{"compound": "atomic I adsorbed on N-terminated ε-TaN(10-11)", "method": "rev-vdW-DF2", "shortest bond from adsorbate I to surface Ta [Å]": 2.83}